{"compound": "LaOH", "space_group": "R-3m", "system": "(11-20) surface, 6.0 Å film", "method": "HSE", "E_vac − E_VBM [eV]": 4.4}
{"compound": "Ag4Pd3", "space_group": "Immm, orthorhombic", "system": "(100) facet, 7.0 Å slab", "method": "vdW-DF3-opt1", "work function [eV]": 4.8}
{"compound": "ordered In0.5Ga0.5S0.25Te0.75", "space_group": "R3m, rhombohedral", "method": "r²SCAN", "ΔEf [eV per atom]": -0.3}
{"compound": "LaRuAsO", "space_group": "P4/nmm", "system": "(100) surface, 6.1 Å film", "method": "PBEsol+DMFT", "maximum dynamically screened moment of a d shell in the paramagnetic state [μ_B]": 0.320, "maximum equal-time d-shell moment [μ_B]": 1.526, "quasiparticle mass renormalisation": 1.335}
{"compound": "Sr2Si", "space_group": "Pnma", "system": "(110) surface, 8.6 Å film", "method": "HSE", "remark": "doubtful", "theoretical band gap [eV]": 0.3}
{"compound": "TiLi2Cs2Se4", "space_group": "C222, orthorhombic", "method": "GGA-PBEsol", "electron effective mass [m₀]": 1.76}
{"compound": "TaKO3", "space_group": "C2/m, monoclinic", "system": "point defect Li(i)^{0}, 30-site supercell", "method": "GGA-PBEsol", "remark": "doubtful: differences from other cells or methods may come from unequal k-meshes, smearings or other settings", "maximum local spin moment [μ_B]": 0.103}
{"compound": "LaMg4Ba3", "space_group": "P4/mmm, tetragonal", "system": "point defect Y(La), 1 out of 4", "method": "GGA-PBEsol", "density of electronic states g(E) within roughly 0.4 eV on either side of the Fermi level [states/eV per atom]": 0.987}
{"compound": "WSSe", "space_group": "Pmma, orthorhombic", "method": "rVV10", "hole effective mass (harmonic mean over directions) [m₀]": 0.799}
{"compound": "NiMo2Ti3", "space_group": "P4/mmm, tetragonal", "system": "point defect Vac(Ti)^{0} (8-fold site), 24-atom simulation cell, with respect to the elemental phases", "method": "r²SCAN+rVV10", "defect formation enthalpy ΔHf [eV]": 4.1}
{"compound": "Hf5C3Sn2", "space_group": "C2/m, monoclinic", "system": "point defect N(C) (site 2 of 2), 1 out of 9", "method": "r²SCAN", "density of electronic states g(E) within roughly 0.4 eV on either side of the Fermi level [states/eV per atom]": 0.292}
{"compound": "SnCsS3", "space_group": "P-1, triclinic", "system": "(110) facet, 10.8 Å slab", "measured": "bulk SnCsS3 (triclinic, P-1): band gap = 2.44 eV", "method": "r²SCAN", "theoretical band gap [eV]": 2.3}
{"compound": "Zn2CdS2Te", "space_group": "P3m1, trigonal", "method": "Stillinger-Weber (force field)", "compression modulus [GPa]": 83}
{"compound": "SnZrHfN", "space_group": "P-6m2, hexagonal", "system": "point defect Vac(Hf)^{0}, 32-site supercell", "method": "r²SCAN", "mean outward NN displacement Δr around the defect [Å]": 0.070, "maximum host-atom displacement [Å]": 0.092}
{"compound": "InFeHf2", "space_group": "P4/mmm, tetragonal", "method": "MACE-MPA-0 (machine-learned potential)", "Voigt–Reuss–Hill shear modulus [GPa]": 32.45, "Young's modulus (Voigt–Reuss–Hill average) [GPa]": 88.77, "C11 [GPa]": 198.5, "C12 [GPa]": 58.36, "C13 [GPa]": 85.15, "C33 [GPa]": 155.3}
{"compound": "SnSSe", "system": "point defect Vac(Sn)^{0} (next to 4 S and 2 Se) in a sheet, 24-site supercell", "method": "rSCAN", "theoretical widest band gap in the vicinity of the Fermi level [eV]": 0.781, "theoretical energy separation between the highest filled and lowest empty states [eV]": 0.781}